Calculated properties

An O atom (neighbours Ga at 1.87 Å (which has 4 O), Ga at 1.89 Å (4 O), Zn at 1.90 Å (4 O); 2.84 Å from the defect) at an O vacancy holding one H (charge +1; as H on metal; the missing O was bonded to 3 Ga; nearest metals Ga at 1.7 Å, Ga at 2.0 Å, Ga at 2.7 Å, Zn at 3.2 Å and Zn at 3.2 Å) in non-crystalline Ga-Zn oxide of metal composition Ga:Zn = 1:1 was studied in r2SCAN ΔSCF (remark: not checked against measurements; a learned potential made the glass; without the cell's charged background, about 0.2 eV higher per unit of positive charge), where its O 1s XPS binding energy shift vs. the mean over O atoms in the defect-free film equals 0.06 eV.
Within RPBE//rev-vdW-DF2, the reaction Ti(CH3CH(CH3)O)4(NH3)* → Ti(CH3CH(CH3)OH)(CH3CH(CH3)O)3(NH2)* on N/Ti-terminated TiN(100) (remark: only an estimate, as no saddle converged) is found to have an intrinsic activation energy of the surface step, from the adsorbed reactant of 1.33 eV.
*CHNH2 → *CHNH + *H over Rh(111) was studied in rev-vdW-DF2 (remark: this method missed its lab check), where its intrinsic activation energy of the surface step, from the adsorbed reactant equals 1.01 eV.
H2S adsorbed on hydroxylated monoclinic ZrO2(-111), with 4.5 bridging OH per nm² (coverage 0.75 per nm², intact) was studied in r2SCAN+rVV10 (remark: at best metastable, as a reacted form is lower in r2SCAN+rVV10), where its surface distortion energy equals 0.09 eV, its energy cost of distorting the adsorbate from its free geometry to its adsorbed geometry equals 0.01 eV, its interaction energy between the distorted adsorbate and distorted surface equals -0.82 eV, its nonlocal dispersion component of E_ads equals -0.19 eV, its ΔZPE_ads equals 0.08 eV and its maximum harmonic frequency of the adsorbate equals 2672 1/cm.
Within HSE06 on r2SCAN geometries, an O atom (bonded to 4 Zn; 3.94 Å from the defect) at an O vacancy holding one H (charge -1; as H on metal; the missing O was bonded to 2 Ga and 1 Zn; nearest metals Zn at 1.6 Å, Ga at 1.8 Å, Zn at 3.0 Å, Ga at 3.2 Å and Zn at 3.3 Å) in non-crystalline Ga-Zn oxide of metal composition Ga:Zn = 1:2 (remark: such values missed their lab check; a learned potential made the glass; metals trap two of the electrons, and in HSE06 such forms are almost never as stable as charge +1) is found to have a ¹⁷O quadrupole coupling constant (C_Q) of -2.27 MHz.
Within PBEsol on r2SCAN+rVV10 geometries, an orthorhombic (Pca2_1) Hf0.5Zr0.5O2(001) ferroelectric capacitor with Ir(111) electrodes at zero bias (8 cation layers, ordered cation arrangement, fcc iridium pseudomorphic to the film, single ferroelectric domain, abrupt junctions, P relative to centrosymmetric cubic fluorite) (remark: not checked against measurements; the electrode is strained by up to 6.7%) is found to have a normal component of the electric field within the film (negative if directed against the polarisation) of 0.6 MV/cm.
Within r2SCAN, bcc Mo Σ5 (310)[001] symmetrical tilt grain boundary with Ag impurity (site of lowest segregation energy, one solute atom per 0.78 nm²) is found to have a r_min(Ag–Mo) measured from the solute of 2.66 Å, a Bader charge on the Ag solute atom of -0.56 e and a V_Voronoi of the Ag solute of 18.1 Å3.
the fifth intermediate in the aqueous cleavage of the Si-N bond of SiF3-NHSiH3 (a cluster model of silicon nitride) by water (helped by H3PO4) (3 further explicit waters, etchant at 1 mol/L, associative path; at this point: adduct) was studied in B3LYP-D4/C-PCM, where its Si–N distance to the leaving group equals 1.954 Å, its Si–O bond distance (new bond) equals 1.646 Å and its new bond–leaving group bond angle equals 89 °.
Al on the Ru site at the Σ3 (112)[1-10] symmetric tilt grain boundary of CsCl-type RuAl (4.59 at/nm² of solute) was studied in r2SCAN + Landauer transport (remark: this method missed its lab check on pure metals' clean boundaries; the solute changed the boundary's structure; may not be converged), where its solute contribution to the specific grain boundary resistance equals 1.26 fΩ m², its RA product equals 1.91 fΩ m², its 1 − T̄ (T̄ = mean electron transmission probability) equals 72.3 % and its areal Landauer conductance equals 0.3780 ×10¹⁵ S/m².
Within PBEsol, anatase TiO2:In,W (2 In and 1 W at Ti sites, 8-formula-unit cell) (minimum-energy configuration among those examined, symmetry P1, at zero applied stress, ideal anatase axes ordered a ≤ b) (remark: not checked against measurements) is found to have a lattice parameter a of 3.835 Å, a b-axis lattice constant of 3.852 Å, a c-axis lattice constant of 10.004 Å, a cell volume per formula unit of 36.94 Å3 and a max(abs(α − 90°), abs(β − 90°), abs(γ − 90°)) of 0.6 °.
Within PW6B95-D3(BJ)//ωB97X-D3(BJ), the gas-phase protolysis MoCl5 + HN(CH3)2 → Mo(N(CH3)2)Cl4 + HCl (remark: the same calculation in ωB97M-V missed its lab check on transition metals' reaction enthalpies) is found to have a H(products) − H(reactants) at 298 K of -37.3 kJ mol⁻¹.
Within r2SCAN+rVV10, a nonpolar o-phase (Pbcn) HfO2 (111) film with 5 layers of metal ions and vacuum on both sides (hkl in the 4.9 × 5.7 × 5.2 Å cell setting, 2 H2O/48 Å² adsorbed on each face) (remark: not checked against measurements) is found to have a ⟨d_M–OH⟩ for surface μ_2-OH of 2.13 Å, a mean net Bader charge of OH bridging 2 cations at the surface of -0.67 e, a mean d(M–H2O) for surface H2O bonded to 1 cation of 2.21 Å and an average Bader charge per surface H2O with 1 cation neighbor of 0.01 e.
Within rev-vdW-DF2, MeSO3H adsorbed on Ru(0001), with a full layer of H in fcc hollows (coverage 0.99 per nm², intact) (remark: not checked against measurements) is found to have an adsorption energy E_ads (negative = exothermic) of -0.36 eV.
the gas-phase dissociative electron attachment e⁻ + Zn(OH)(Me-amd) → Zn(Me-amd) + OH⁻ (Me-amd: N,N'-dimethylacetamidinato) was studied in PBE0-D3(BJ)//ωB97X-D3(BJ) (remark: not checked against measurements), where its thermochemical threshold at 0 K equals 2.53 eV.
The reaction O-H* + SiMe3(NMe2) → O-SiMe3* + HNMe2 (first ligand exchange) on hydroxylated α-Al2O3(1-102), with 4.1 terminal OH and 4.1 bridging OH per nm² (slab model with a 1.22 nm² lateral cell) was studied in RPBE//r2SCAN+rVV10 (remark: not checked against measurements; other bonds change too), where its adsorption energy before reaction (negative if bound) equals 0.14 eV, its reaction energy from separated reactants to separated products equals -0.43 eV, its product-complex energy relative to the separated reactants (products adsorbed, not yet desorbed) equals -0.06 eV and its desorption energy E_des (gaseous product) equals -0.38 eV.
An O atom (neighbours Ga at 2.03 Å (which has 5 O), In at 2.04 Å (4 O), In at 2.22 Å (6 O); 2.34 Å from the defect) at an O vacancy (charge +2; the missing O was bonded to 2 In and 1 Ga; nearest metals In at 2.3 Å, In at 2.5 Å, Ga at 3.0 Å, In at 3.2 Å and Ga at 3.4 Å) in non-crystalline InGaZnO4 was studied in r2SCAN with half a core hole (remark: such values missed their lab check; a learned potential made the glass), where its O K-edge absorption onset shift relative to the same atom without the defect equals -1.15 eV and its O K-edge XAS spectral centroid relative to that of the same atom in the absence of the defect equals -0.80 eV.
Within scalar-relativistic r2SCAN, the Ge–In pair (neutral atoms, isolated) (lowest-energy state found, separate α and β spatial orbitals) (remark: spin-contaminated, so the true ground state's may differ) is found to have a 2M_S at R = 0.35 Å of 1.
wurtzite GaN with Be on 4.17% of the cation sites and O on 4.17% of the anion sites (stress-free, one quasi-random Ga46Be2N46O2 cell, lowest unconstrained path found for polarization reversal in 48 formula units) was studied in HSE06 on r2SCAN+rVV10 geometries, where its calculated energy band gap (at the transition state) equals 3.0 eV.
Within r2SCAN-D4//ωB97X-D3(BJ) (ωB97X-V for some structures), the gas-phase conversion of MoF6 to Mo(HCOO)F5 via protonolysis by HCOOH with release of HF (remark: the same calculation in ωB97M-V missed its lab check on activation energies; the saddle lies below the separated products) is found to have an activation enthalpy at 298 K relative to the separated reactants on the singlet surface of 38.9 kJ mol⁻¹.
Within RPBE//r2SCAN+rVV10, the reaction C4H7O* + H2O → butanal + OH* at a full inhibitor layer of butanal (bound by butanal → C4H7O* + ½ H2; 4.0 per nm²) on clean (110) surface of tungsten (1.48 nm² of surface per supercell) (remark: r2SCAN+rVV10 missed its lab check on layers' densities and losses; other bonds change too) is found to have a reaction energy from the separated reactants to the separated products of -0.05 eV and a desorption energy E_des of the gas-phase product of -0.51 eV.
the gas-phase reaction Zr(vinyl)(NMe2)3 → Zr(NMe2)3 + vinyl was studied in a collision-limit estimate on ωB97M(2)//PBE0-D3(BJ) (remark: not checked against measurements), where its log10 k_∞ (s⁻¹), upper bound, 200 °C equals -20.0, its log10 k_∞ (s⁻¹), upper bound, 300 °C equals -13.3 and its log10 k_∞ (s⁻¹), upper bound, 400 °C equals -8.5.
Within LAK + Boltzmann transport with a constant relaxation time, B2 CdCa in Pm-3m (cell and coordinates from the r²SCAN meta-GGA) (remark: the same calculation in r2SCAN missed its lab check on Hall coefficients for a constant mean free path) is found to have a low-field Hall coefficient R_0 at T = 295 K of -0.130 ×10⁻¹⁰ m³/C.
Within HSE06, Cd on Si's site in α-quartz SiO2 in P3221 (net spin 1 μB at charge +1 and 0 μB at charge 0) (remark: it has rearranged away from the named sites; the same atoms are lower as another defect; such energies were too low in their lab check) is found to have a photon energy of vertical emission on electron capture at charge +1, if radiative of 4.85 eV, a vertical absorption energy for exciting an electron from the defect at charge 0 to the conduction band of 7.58 eV, an E_em^vert (h⁺ capture, initial q = 0) of 0.24 eV and a vertical optical ionization energy, hole to the valence band, initial charge state +1 of 2.97 eV.
The reaction S(surface) + 2 H2O(g) → 2 O(surface) + H2S(g) + H2(g) on one-layer-thick MoS2 with 8.6 × 10¹⁴ S atoms/cm² each replaced by 2 O (periodic surface cell, 1.40 nm² in area) was studied in r2SCAN+rVV10 (remark: not checked against measurements; a rebuilt layer, which a real surface needn't reach), where its average reaction energy from zero to this coverage equals 2.42 eV and its mean ΔE_rxn from 5.7 nm⁻² up to this coverage equals 2.29 eV.
RuO4 adsorbed on non-crystalline Si3N4 with areal densities of 4.3 F and 4.3 NH per square nanometre (1.16 nm² of surface per supercell) was studied in transition-state theory on rev-vdW-DF2//r2SCAN+rVV10 (remark: not checked against measurements; one patch of a glass that a learned potential made; the slab has a lower form), where its Arrhenius activation energy for molecular desorption (250 °C) equals 0.36 eV, its log10 k_des (k_des in s⁻¹) for desorption of the intact molecule at 150 °C equals 10.9, its log10 k_des (k_des in s⁻¹) for desorption of the intact molecule at 250 °C equals 11.8, its log10 k_des (k_des in s⁻¹) for desorption of the intact molecule at 350 °C equals 12.3 and its log10 k_des (k_des in s⁻¹) for desorption of the intact molecule at 450 °C equals 12.7.
Within TASK on r2SCAN+rVV10 geometries, a shorted MIM structure with iridium-terminated IrAl(001) plates and a (001)-oriented P4mm BaTiO3 insulator (BaO-terminated film of 17 cation planes, IrAl electrodes (CsCl structure) coherently strained to the film, sharp interfaces, monodomain) (remark: not checked against measurements; the electrode is strained by up to 6.2%; carriers spilled into the film in r2SCAN+rVV10, so barriers and fields reflect a pinned band edge, not the interface) is found to have a normal component of the electric field within the film (negative if directed against the polarisation) of 3.3 MV/cm.
Within HISS, Cl on O's site in amorphous Ga-Zn oxide (Ga:Zn = 1:5) (at an O site originally bonded to Zn at 1.96 Å, Zn at 2.00 Å, Zn at 2.02 Å, Zn at 2.03 Å, Fermi level at the conduction band minimum, against ½Cl2 and ½O2) (remark: a learned potential made the glass; not checked against measurements; one site in one model) is found to have a ΔE_f (charge +1) of 1.70 eV.
Co-for-W substitution in a freestanding 2H-phase WSe2 monolayer was studied in r2SCAN+rVV10, where its q at E_F = E_VBM + E_g/2 equals 0.00 e.
Within r2SCAN, an O atom (bonded to 4 Ga; 3.64 Å from the defect) at interstitial H (charge -1; as a hydroxyl; nearest metals Ga at 2.4 Å, Ga at 2.4 Å, Ga at 2.8 Å, Ga at 3.2 Å and Ga at 3.4 Å) in non-crystalline Ga2O3 (remark: such values missed their lab check; a learned potential made the glass; metals trap two of the electrons, and in HSE06 such forms are almost never as stable as charge +1; includes a lasting rearrangement of the glass) is found to have a ¹⁷O quadrupole coupling constant (C_Q) of 3.11 MHz and an electric field gradient asymmetry parameter of 0.81.
the gas-phase dissociation HfMeCl⁺ → HfCl⁺ + CH3 was studied in ωB97M-V//ωB97X-D3(BJ) (remark: not checked against measurements; spin-contaminated), where its dissociation energy at 0 K equals 3.07 eV.
Within r2SCAN, Ge on Al's site in zinc-blende AlAs in F-43m (in its lowest form at each charge) (remark: not checked against measurements) is found to have a ΔV_rel (q = +1, E_F = E_V) of 0.2 Å3, a relaxation volume of the defect with charge +1, electron chemical potential at the CBM of -2.9 Å3, a formation energy shift per percent of tensile biaxial (001) strain, q = +1, at E_F = E_V of -1 meV/% and a strain coefficient of the formation energy for uniaxial stress along [110], tension positive, charge state q = +1, E_F = VBM of -1 meV/%.
Within ωB97M-V/C-PCM//B3LYP-D4, Si(OH)3–OSi(OH)3 + H3O⁺(aq) (Si–O acid hydrolysis, SiO2 cluster model) (no further explicit waters, etchant at 1 mol/L, associative path) (remark: this method missed its lab check; the change with temperature is unreliable; with so few waters the separated reactants lie too high, so the etchant seems too reactive) is found to have a log10 of the per-bond transition state theory rate in s⁻¹ at 80 °C in 1 M etchant of 1.4 and a log10 of the per-bond transition state theory rate in s⁻¹ at 160 °C in 1 M etchant of 3.7.